{"formula": "IrSi (iridium silicide)", "sg": "#62", "case": "Br bound to the Ir vacancy, bromine with 6 Si and 1 Ir in its coordination shell", "xc": "DFT (r2SCAN)", "remark": "not checked against measurements; the lowest interstitial has a host atom off its site, which may take a high barrier to reach; the small cell strains the interstitial, raising its energy", "interstitial Br–vacancy binding energy without zero-point correction (positive = attractive) [eV]": 3.41, "E_bind(Br_i–vacancy) incl. ZPE (attraction positive) [eV]": 3.40}